Calculated properties

Calculations on HfV2Ni9 (P4/mmm) with DFT (r2SCAN) yield a hafnium electric field gradient (Vzz) of -0.70 ×10²¹ V/m², a Hf-site field-gradient asymmetry parameter of 0.00, a Hf quadrupolar coupling constant CQ (absolute value) of 56.7 MHz, a maximum hafnium nuclear quadrupole resonance (NQR) frequency of 12.1 MHz, a vanadium electric field gradient (Vzz) of -0.27 ×10²¹ V/m² and a V-site field-gradient asymmetry parameter of 0.00.
With hybrid DFT (HSE06), we obtain for HfSe (Pnma) a bandgap calculated with spin–orbit coupling (SOC) of 0.00 eV.
Calculations on Ba2Ni2Ga3 (C2/m) with DFT (r2SCAN) (remark: metallic, and in good metals electrons carry most of the heat) yield a B/G of 2.24, a P-wave velocity VP of 3.84 km s⁻¹, a transverse sound velocity of 2.03 km s⁻¹, a vm of 2.27 km s⁻¹, a Debye temperature TD of 243 K and a minimum lattice contribution to the thermal conductivity of 0.57 W/m-K.
With DFT (r2SCAN), we obtain for Ti2GeN (P63/mmc) a resistivity–mean free path product along the worst axis of 19.8 ×10⁻¹⁶ Ω m².